Calculated properties

HSE06+D3(BJ) predicts that an O vacancy with 2 N in place of 2 O beside it near the interface of amorphous HfO2 on monolayer MoS2 (z = 1.1 Å into amorphous HfO2, with z = 0 at interface 1) (remark: one site in one model; involves a charge at which two N have bonded as N2 or its anion; the defect moves or rebonds away from this site; includes a wider rearrangement of the stack; this method missed its lab check) has an energy separation from the monolayer MoS2 VBM up to the (+6/+4) transition level of 1.55 eV, an energy separation from the monolayer MoS2 VBM up to the (+4/+3) transition level of 1.87 eV and an energy separation from the monolayer MoS2 VBM up to the (+3/0) transition level of 1.91 eV.
HISS gives an S vacancy with added 2 F near the interface of amorphous Al2O3 on monolayer MoS2 (1.5 Å into the monolayer MoS2 from interface 1) (remark: one site in one model; one charge is only metastable; includes a wider rearrangement of the stack; an unsure charge correction; its depth differs with its charge; the same calculation in HSE06 missed its lab check) an energy separation from the monolayer MoS2 VBM up to the (-1/-2) transition level of 2.17 eV.
r2SCAN+rVV10 gives an O vacancy near the interface of amorphous SiO2 on monolayer MoS2 (3.2 Å into the amorphous SiO2 from interface 2, at a site bonded to 2 Si) (remark: one site in one model; one charge is only metastable; the same calculation in HSE06 missed its lab check) an energy separation from the monolayer MoS2 VBM up to the (+1/0) transition level of -1.10 eV.